First-principles data

With PBEsol, we obtain for trigonal Au₂ScGaO₄ (P3̄m1) (remark: doubtful: the gap is so narrow that the bands may be crossed or inverted) a calculated smallest direct gap of 1.325 eV.
Calculations on a 2D slab of CrSe₂ (+4% uniaxial strain in its plane, at right angles to a shortest lattice vector, other dimensions held) with LDA yield a density of states within about 0.2 eV of the Fermi level of 0.841 states/eV per atom, a spin polarisation near the Fermi level of 87.64 %, a largest spin moment on one atom of 2.303 μB, an energy relative to the unstrained cell of 9.190 meV/atom and a uniaxial stress, positive in tension of 2.251 N/m.